Calculated properties

Crystal	Space group	System	experiment	Functional	Remark	Result
AsK (001) surface	P212121, No. 19	17.3-Å-thick slab	-	r²SCAN+D3(BJ)	-	electron affinity χ 0.8 eV
Ti4Zn	I4/mmm, No. 139	Ti_Zn^0, supercell size: 25 atoms	-	MS-PBEl	-	electronic density of states near the Fermi level (within about 0.4 eV) 1.287 states/eV per atom
AlO4V	Pnc2, No. 30	Al_V^0, supercell size: 24 atoms	-	LDA+U	-	total spin moment per cell 2 Bohr magnetons; largest local magnetic moment (spin contribution) 0.463 Bohr magnetons
Cd2ZnSeTe2	I-4m2	(100) surface, 6.6 Å film	-	GGA-PBEsol	-	electron affinity χ 3.8 eV
Ge2Hf3 (101) surface	P4/mbm, No. 127	4.9-Å-thick slab	-	GGA-PBEsol	-	surface energy σ 2.3 J/m²
Si2GeSn	P-3m1	As substituting for Ge, 1 in 8	-	GGA-PBEsol	-	electronic density of states near the Fermi level (within about 0.4 eV) 0.158 states/eV per atom
AsBaHMg	P4/nmm, No. 129	v_As^0, supercell size: 32 atoms	-	r²SCAN	-	average outward movement of the atoms coordinating the defect site -0.045 Å; largest displacement of a host atom 0.063 Å
SSe2Te2Zn5	I-4m2, No. 119	Au_Zn (next to 4 Te), sublattice concentration 1/15	-	r²SCAN	-	substitutional energy 1.6 eV
Pb2S3SeSn2	P4mm, No. 99	-	-	r²SCAN	-	a 4.205 Å; c-axis length 12.09 Å
NiSn (11-20) surface	P63/mmc, No. 194	13.7-Å-thick slab	-	vdW-DF2	-	workfunction 4.4 eV
Sc2Se2Te	Immm, No. 71	-	-	PET-OMAD-S (machine-learned potential)	-	softest optical mode frequency at q = 0 (negative if unstable) 45.08 cm^-1
LaRu	P63/mmc	(11-20) surface, 7.3 Å film	-	r²SCAN	-	surface energy σ 1.2 J/m²
ScHf2N3	P-3m1	(10-10) surface, 5.5 Å film	-	HSE06	-	workfunction 4.3 eV
AlY2Zn2	-	(100) film, thickness: approx. 10 Å, indexing: ordered cell	-	r²SCAN	-	electronic density of states near the Fermi level (within about 0.2 eV) 0.921 states/eV per atom
rhombohedral BaBiO3 (11-20) surface	-	6.2-Å-thick slab	-	HSE06	-	VBM depth below vacuum 5.9 eV
Al5InN6	P3m1, No. 156	C_N (site 2 of 6), 16.7% C substitution	-	HSE06+D3(BJ)	doubtful	computed widest gap in the density of states around EF 1.421 eV; total spin moment per cell 0.057 Bohr magnetons; largest local magnetic moment (spin contribution) 0.029 Bohr magnetons
C2GeSi4	Cm, No. 8	v_Si^0 (site 4 of 8), supercell size: 42 atoms	-	r²SCAN	-	largest displacement of a host atom 0.488 Å
Fe4Ni5 (100) surface	I4/mmm, No. 139	3.8-Å-thick slab	-	HISS	-	electronic density of states near the Fermi level (within about 0.2 eV) 0.182 states/eV per atom; spin polarisation of the electronic states near the Fermi level 12.86 %; largest local magnetic moment (spin contribution) 3.259 Bohr magnetons
LuO3Y	R3c, No. 161	Y_Lu^0, supercell size: 30 atoms	-	r²SCAN	-	computed widest gap in the density of states around EF 4.875 eV; computed HOMO-LUMO energy gap ΔEHL 4.875 eV
MnPt3	P63/mmc, No. 194	-	MnPt3 (Cu3Au type, Pm-3m): saturation moment per atom 1.01 μB (0 K, ordered state)	r²SCAN	-	magnetic moment per atom 1.1 Bohr magnetons per atom
NpNi2	C2/m	-	-	GGA-PBEsol	-	a 8.431 Å; cell parameter along the b axis 4.868 Å; c-axis length 4.921 Å
TaNbNi	Fddd	(100) surface, 3.8 Å film	-	GGA-PBEsol	-	workfunction 4.4 eV
PtTe	R-3m	Ru substituting for Pt, 1 in 14	-	HISS	-	electronic density of states near the Fermi level (within about 0.4 eV) 0.384 states/eV per atom
CdCs2HgLi2Se4	C222, No. 21	-	-	GGA-PBEsol	-	mean atomic volume 28 Å³/atom
BaSrTe2 (11-20) surface	R3m, No. 160	4.7-Å-thick slab	-	HISS	-	VBM depth below vacuum 4.9 eV
BNi2Rh4Ti2 (101) surface	I4/mmm, No. 139	17.7-Å-thick slab	-	r²SCAN	-	electronic density of states near the Fermi level (within about 0.2 eV) 0.805 states/eV per atom
Ti3C2Si	P63/mmc	Al substituting for Ti (6-fold site), 1 in 24	-	LDA	-	electronic density of states near the Fermi level (within about 0.4 eV) 0.304 states/eV per atom
Br2K2ORb2	I4/mmm, No. 139	-	-	LDA	-	enthalpy of formation -1.8 eV per atom
tetragonal Ru2Si3	-	-	density 6.96 g/cm³ (tetragonal, 300 K), a = 5.52 Å (tetragonal)	r²SCAN	-	crystallographic density Dx 6.911 g/cm³; average nearest-neighbor distance 2.328 Å; a 5.573 Å; c-axis length 8.863 Å; mean interatomic distance between silicon and its 2 nearest neighbouring atoms 2.346 Å
HgI4SnTl2	C2/m, No. 12	-	-	HSE06	-	a 15.09 Å; cell parameter along the b axis 4.723 Å; c-axis length 10.11 Å; crystallographic density Dx 6.167 g/cm³; average nearest-neighbor distance 3.308 Å; angle between the a and c axes of the conventional cell 112.5 degrees
C6Ta3Ti2V	P-1, No. 2	-	-	SCAN+rVV10	-	electronic density of states near the Fermi level (within about 0.4 eV) 0.343 states/eV per atom
AgAl3Zr12	P4/mmm, No. 123	Ag_Zr^0 (site 2 of 5), 32-atom cell, μi = μi(pure element)	-	PET-OMat-S (machine-learned potential)	-	formation energy E_f 0.4 eV